First-principles data

r2SCAN on r2SCAN+rVV10 geometries gives a surface O atom (bonded to H and Si; donating an H bond to N; 1.2 Å below the adsorbate-free surface's top heavy atom) beside reacted NH3 (split into CH5N (with CH3 from the slab, with no bond to the surface) and H (on O)) on OCH3-terminated α-cristobalite SiO2(101) (4.9 OCH3/nm²) (at a coverage of 0.61/nm²) (remark: other products may be lower) a ground-state partial charge on O from Bader analysis of -1.51 e and a q_Bader(O) with the core hole (hole charge included) of -0.85 e. HSE06+D3(BJ) gives an O vacancy with 2 H atoms added near the interface between amorphous Al2O3 and monolayer WSe2 (in the amorphous Al2O3, 1.7 Å away from interface 1) (remark: one site in one model) a net spin magnetic moment in charge state +1 of 1 μ_B and a largest Hirshfeld atomic magnetic moment, on Al, in charge state +1 of 0.31 μ_B.